Compound; Symmetry; System; Theory; Result
CrB-type TaB; -; Cd_Ta center, 1 of 14 replaced; DFT (PBEsol); mean density of states in a window of roughly ±0.4 eV centred on E_F 0.239 states/eV per atom
CsAlTe2; C2/c, #15; -; r2SCAN meta-GGA; theoretical band-gap energy 2.43 eV